Computed values

Na3Sr3AsSb2 [P-62m], at 4.5 GPa by r²SCAN -> total (electronic + ionic) dielectric constant 12.9